aqueous-phase Ge–Cl hydrolysis of Ge(OH)3-Cl by H2O, model with 3 extra explicit waters, reacting associatively in pure water by B3LYP-D4/C-PCM (remark: this method missed its lab check) -> free energy difference at 25 °C between the two points that fix the ωB97M-V barrier (upper minus lower) 26.7 kJ mol⁻¹
an adlayer of SiH3 on Si-terminated NiSi2(111), 1.15 nm² cell by r²SCAN+rVV10//rev-vdW-DF2 (remark: not checked against measurements) -> E_f per adsorbate at 7.8 nm⁻² (average, referenced to SiH4(g) and H2(g)) -0.42 eV, E_f per adsorbate at 8.7 nm⁻² (average, referenced to SiH4(g) and H2(g)) -0.13 eV, E_f per adsorbate at 9.5 nm⁻² (average, referenced to SiH4(g) and H2(g)) 0.12 eV
short-circuited SrRuO3/PbTiO3/SrRuO3 (001) capacitor with a tetragonal P4mm film and RuO2-terminated electrodes, abrupt interfaces, cubic-phase perovskite SrRuO3 strained to match a single-domain, PbO-terminated film of 25 cation planes by PBEsol with a finer k-mesh on r²SCAN+rVV10 geometries (remark: the same calculation in r2SCAN+rVV10 missed its lab check; carriers spilled into the film in r2SCAN+rVV10, so barriers and fields reflect a pinned band edge, not the interface; includes any change in the interface's bonding) -> change in electron Schottky barrier height on polarization reversal (P away from minus toward the electrode) 1.11 eV
substitutional Sn at the Al site of the Σ5 (310)[001] symmetric tilt grain boundary in CsCl-type NiAl, segregation site: most open Al, boundary area per solute atom = 0.78 nm² by r2SCAN meta-GGA (remark: not checked against measurements) -> energy of the segregated solute minus that of the solute on a substitutional site in bulk NiAl -0.89 eV
low-density a-InGaZnO4 (ρ = 5.24 g/cm³), O atom (bonded to 2 Ga and 1 Zn; 3.50 Å from the defect) at an O vacancy holding one H (charge -1; as H on metal; the missing O was bonded to 1 In and 2 Zn; nearest metals Zn at 1.9 Å, In at 2.4 Å, Zn at 2.8 Å, Ga at 3.2 Å and Ga at 3.4 Å) by HSE06 on r²SCAN geometries (remark: such values missed their lab check; a learned potential made the glass; metals trap two of the electrons, and in HSE06 such forms are almost never as stable as charge +1) -> ¹⁷O quadrupolar coupling constant C_Q 6.11 MHz
SiH4 on hydroxyl-covered monoclinic HfO2 (-111) with μ1-OH, bridging OH and H2O densities of 2.3, 2.3 and 2.3 nm⁻², respectively, molecularly adsorbed at 0.76 per nm² by RPBE-D3//r²SCAN+rVV10 (remark: not checked against measurements) -> adsorption energy, negative when adsorption is favourable -0.31 eV
wurtzite AlN (10-10) slab model (space group P63mc, 6 cation layers, no substrate), 1 adsorbed NH3 per face in a 2×1 cell (31 Å²) by r²SCAN+rVV10 (remark: not checked against measurements) -> interlayer separation Δz between cation planes 1 and 2 (plane 1 at the surface, two-face average) 2.689 Å, interlayer separation Δz between cation planes 2 and 3 (plane 1 at the surface, two-face average) 2.685 Å, interlayer separation Δz between cation planes 3 and 4 (plane 1 at the surface, two-face average) 2.686 Å
acetic acid adsorbed on Mo(110), with half a layer of O in threefold hollows (2×1), coverage 0.89 per nm², intact by r²SCAN+rVV10 in VASP (remark: not checked against measurements) -> adsorption energy, negative when adsorption is favourable -1.48 eV
a-InGaZnO (In:Ga:Zn = 3:2:1), O atom (bonded to 1 In and 2 Ga; 3.28 Å from the defect) at an O vacancy (charge +2; the missing O was bonded to 2 In and 1 Zn; nearest metals In at 2.3 Å, In at 2.6 Å, Zn at 2.8 Å, Ga at 2.9 Å and Ga at 3.4 Å) by LAK on r²SCAN geometries (remark: such values missed their lab check; a learned potential made the glass) -> ¹⁷O quadrupolar coupling constant C_Q 4.19 MHz
Ge(100)-(2×1):H,OH (one of each per dimer, OH at the same end of every dimer in a row), band of the bend of GeH bonded to three Ge (8 modes per cell), computational cell 1.3 nm² in area by DFT (PBEsol) (remark: not checked against measurements; rough, from few k-points) -> IIR per cell (in-plane, x + y) 4300 km/mol
Hf0.5Zr0.5O2-on-SiO2 dielectric stack on the (001) surface of silicon, Zr atom (bonded to 7 O at 2.03 to 2.36 Å; 3.0 Å into the amorphous Hf0.5Zr0.5O2 from the SiO2/Hf0.5Zr0.5O2 interface nearest the channel's lower face) in a stack by HSE06 hybrid DFT (remark: one small model of the interface) -> IAO partial charge on Zr in the ground state 1.63 e
cubic Cu2 O1 (space group Pn-3m), W_Cu center by DD-RSH-CAM (remark: this charge state isn't settled) -> nearest-neighbour W–O distance, charge state +3 1.89 Å, off-center displacement of W (charge state +3) 0.11 Å, nearest-neighbour W–O distance, charge state +1 1.72 Å, off-center displacement of W (charge state +1) 0.21 Å, nearest-neighbour W–O distance, charge state -1 1.72 Å, off-center displacement of W (charge state -1) 0.45 Å
elementary step MoO2NCl* → MoO2N* + Cl* on β-Mo2N(001) (Mo/N termination) by rev-vdW-DF2 -> stretched Mo-Cl bond length in the TS geometry (bond breaking) 3.29 Å, ν_imag of the transition state (magnitude, slab frozen) 73 cm^-1, net charge on the adsorbate at the saddle point (Bader partitioning) -2.03 e, zero-point energy correction to the forward activation energy -0.01 eV
wurtzite-type GaN with magnesium substituted on 8.33% and niobium on 4.17% of the cation sites, cell relaxed to zero stress, single Ga42Mg4Nb2N48 SQS, all units switched together via the layered hexagonal phase by DFT-LDA (remark: the same calculation in r2SCAN+rVV10 missed its lab check; real films switch at far lower fields) -> intrinsic coercive field from max. dE/dP along the path, forward switching 33.2 MV/cm, intrinsic Ec from the steepest slope of the path (backward) 34.5 MV/cm
alpha-quartz SiO2 (space group P3221), interstitial Ag, net spin 1 μB at charge 0 and 0 μB at charge -1, in a metastable form at charge 0 by HISS (remark: one charge is never the lowest (negative U); such values missed their lab check) -> E_rel (q = 0, from the q = -1 geometry) 1.17 eV, electron–phonon coupling strength (Huang–Rhys factor) in charge state 0, from the geometry of charge state -1 29, effective vibrational energy ħΩ of the charge 0 state along the 0/-1 configuration coordinate 32 meV, E_rel (q = -1, from the q = 0 geometry) 1.29 eV, electron–phonon coupling strength (Huang–Rhys factor) in charge state -1, from the geometry of charge state 0 29, effective vibrational energy ħΩ of the charge -1 state along the 0/-1 configuration coordinate 36 meV
MgCp2 adsorbed on bare Rh(111), coverage 1.01 per nm², reacted: split into MgC5H5 (on Rh) and C5H5 (on Rh), 5 Mg-C bonds opened by vdW-DF2 (remark: the same calculation in r2SCAN+rVV10 missed its lab check; other products may be lower) -> reactive adsorption energy E_ads vs. gas-phase adsorbate (more negative = stronger binding) -2.18 eV
H/Al(111) with 21.8 H atoms nm⁻² adsorbed on the originally clean surface, removal of one surface atom as AlH(g), periodic surface cell, 0.83 nm² in area by r²SCAN+rVV10 (remark: not checked against measurements; a rebuilt layer, which a real surface needn't reach; an upper bound) -> lowest-energy removal cost among the sites examined, any ligands taken off the surface 3.54 eV
amorphous Ga-Zn oxide (Ga:Zn = 1:1), O atom (bonded to 1 Ga and 2 Zn; 2.59 Å from the defect) at interstitial H (charge -1; as a hydroxyl; nearest metals Ga at 2.3 Å, Zn at 2.5 Å, Zn at 2.8 Å, Zn at 2.9 Å and Zn at 3.0 Å) by r2SCAN meta-GGA (remark: such values missed their lab check; a learned potential made the glass; metals trap two of the electrons, and in HSE06 such forms are almost never as stable as charge +1; includes a lasting rearrangement of the glass) -> ¹⁷O quadrupolar coupling constant C_Q 4.60 MHz, quadrupole asymmetry parameter η 0.40
amorphous Al2O3 with 7.2 OH/nm², reaction O-H* + HfCp2Me2 → O-Hf(C5H5)2Me* + CH4 (HfCp2Me2 = bis(cyclopentadienyl)dimethylhafnium), 1.11 nm² supercell, gas pressure 10 Pa by transition-state theory on r²SCAN+rVV10 (remark: not checked against measurements; one patch of a glass that a learned potential made; the slab has a lower form) -> −kB d ln k_des/d(1/T) of the gaseous product at 250 °C 0.10 eV, log10 of the product desorption prefactor in s⁻¹ (250 °C) 13.9, log10 k in s⁻¹ for the product desorption step at 250 °C 12.9
unimolecular decomposition of HOI(g) to IO(g) and H(g) by ωB97M-V//ωB97X-D3(BJ) (remark: not checked against measurements) -> bond dissociation energy D_0 4.16 eV
gas-phase reaction TaCl5 + H2O2 → Ta(OOH)Cl4 + HCl by transition-state theory with Eckart tunneling on CCSD(T)//ωB97X-D3(BJ) (remark: the same calculation in ωB97M-V missed its lab check on rates; its basis overbinds saddles with such heavy atoms, so the barrier is probably too low) -> base-10 logarithm of the limiting high-pressure rate constant k∞ in cm³ molecule⁻¹ s⁻¹ at 100 °C -16.1, base-10 logarithm of the limiting high-pressure rate constant k∞ in cm³ molecule⁻¹ s⁻¹ at 200 °C -15.7, base-10 logarithm of the limiting high-pressure rate constant k∞ in cm³ molecule⁻¹ s⁻¹ at 300 °C -15.3, base-10 logarithm of the limiting high-pressure rate constant k∞ in cm³ molecule⁻¹ s⁻¹ at 400 °C -15.0
monoclinic (P21/c) ZrO2 with Sc on 6.25% of the cation sites and compensating vacancies on 1.56% of the O sites, clamped to the polar phase's (111) plane at +2% biaxial strain, in its own lowest orientation, one quasi-random Zr30Sc2O63 cell by r²SCAN+rVV10 (remark: not checked against measurements) -> shortest edge length of the pseudo-cubic unit cell 4.980 Å, second-longest pseudocubic lattice parameter 5.132 Å, longest pseudocubic lattice constant 5.338 Å
Si(001)(2×1)-H, band of the bend of GeH bonded to three Si (2 modes per cell) at the reacting site before the step BH3(g) + H* → BH2* + H2(g) (at a surface Ge atom next to Si), computational cell 2.4 nm² in area by DFT (PBEsol) (remark: not checked against measurements) -> IR intensity per cell from the dynamic dipole normal to the surface 0.1 km/mol
Hf0.5Zr0.5O2:Be (Pca2₁, 3.12% cation-site substitution, 1.56% of O sites vacant for charge balance), (001) epitaxial film, -2% biaxial strain, alloy modeled by one Zr16Hf15BeO63 SQS by r²SCAN+rVV10 -> mean Be charge state from Bader partitioning, positive for electron loss 1.76 e, mean Hf charge state from Bader partitioning, positive for electron loss 2.72 e, mean Zr charge state from Bader partitioning, positive for electron loss 2.68 e, mean O charge state from Bader partitioning, positive for electron loss -1.36 e